Calculated properties

Zr2CuGa3 [Cm] by r²SCAN+rVV10 (remark: 32% if the elements aren't told apart) => percentage of total facet area from the dominant form in the equilibrium morphology 17 %
CuGeSbTe [R3m] by r²SCAN+rVV10 => theoretical band gap Eg 0.00 eV
RbGdCdSe3(010) [Cmcm] by r²SCAN+rVV10 => surface energy γ 0.32 J/m2
CuIn2AsTe2 [Cc] by r²SCAN+rVV10 => density ρ 5.88 g cm⁻³, formation energy ΔEcp relative to the most competing phases 15 meV atom⁻¹, cohesive energy per atom 3.24 eV atom⁻¹
LaIr(10-10) [P63/mmc] by r²SCAN => work function φ 2.06 eV
Ti6O(2-1-11) [P-31m] by r²SCAN => surface energy γ 2.04 J/m2
La7LuCu16O32 [C2] by HSE (remark: the magnetic order is undecided) => maximum atomic magnetic moment μ_max 0.71 μB, magnetisation μ0M 0.00 T, E(lowest non-FM order) − E(FM) -1 meV per magnetic atom
Cu2HgSiS4 [Pmn21] by HSE06+D3 => E_f -0.52 eV atom⁻¹
half-Heusler YPdSb [F-43m] by HSE => theoretical smallest direct gap 1.32 eV, theoretical SOC-corrected band gap 0.33 eV
Sr5La5CuNi4O20 [P1], helium interstitial by r²SCAN => binding energy of an extra helium atom to the host lattice -0.94 eV, V(host + one He atom) − V(host) 3.7 Å³, net cell magnetic moment change ΔM for one added He atom 0.00 μB
CoTi15S32 [R3m] by r²SCAN => density ρ 3.21 g cm⁻³, formation energy ΔEcp relative to the most competing phases 38 meV atom⁻¹, cohesive energy per atom 4.93 eV atom⁻¹, DOS at the Fermi level 0.17 per eV per atom
YAlSiO5 [Pbam] by r²SCAN => E_f -3.41 eV atom⁻¹
Cu3SbS3 [P212121] by r²SCAN => bulk modulus B 46 GPa
Ca4Zr3TiV8O32 [I-42m], spin polarisation off by r²SCAN => E_f -3.00 eV atom⁻¹
Pr3Cu4Sn4 [Immm] by r²SCAN => cell volume per atom 22.2 Å³ per atom
Al2Te2Se [Imm2] by r²SCAN+rVV10 => shear modulus 19 GPa, modulus of elasticity in tension 47 GPa
Na2HgSiTe4 [I-42m] by r²SCAN+rVV10 => density ρ 5.58 g cm⁻³, formation energy ΔEcp relative to the most competing phases 26 meV atom⁻¹, cohesive energy per atom 2.75 eV atom⁻¹
Zr3Fe2Si3 [Cmcm] by r²SCAN (remark: the magnetic order is undecided) => magnetization M 0.00 μB/atom
Fe6Ga5 [C2/m] by r²SCAN => magnetization M 1.35 μB/atom
In5SnSb3Te [P1] by r²SCAN+rVV10 => E_f -0.20 eV atom⁻¹
Co3AgN [Pm-3m] by r²SCAN => maximum atomic magnetic moment μ_max 1.63 μB, magnetisation μ0M 1.06 T, modulus of the electron spin polarization P(EF) 64 %, E(lowest non-FM order) − E(FM) 78 meV per magnetic atom
Fe3Pd8 [C2/m] by r²SCAN => density ρ 10.71 g cm⁻³, formation energy ΔEcp relative to the most competing phases 7 meV atom⁻¹, cohesive energy per atom 4.40 eV atom⁻¹, DOS at the Fermi level 0.48 per eV per atom
Cs3BaEu4Mo8O32 [F222] by r²SCAN => E_f -2.57 eV atom⁻¹
Ag2CdGeTe2Se2 [C2], (10-1) surface by r²SCAN => surface energy γ 0.29 J/m2